At the r2SCAN+rVV10 level, P42/nmc-phase HfO2 (tetragonal) (in-plane cell vectors of the polar phase's (111) plane scaled by -3% biaxial strain, own orientation of lowest energy) (remark: the tetragonal cell is distorted, and is tetragonal only on average) shows a mean Hf charge state from Bader partitioning, positive for electron loss of 2.72 e and a mean O charge state from Bader partitioning, positive for electron loss of -1.36 e.